When Hf2ZrGeO8 (space group R3m) is calculated with MACE-MPA-0 (machine-learned potential), the formation energy is -2.98 eV per atom.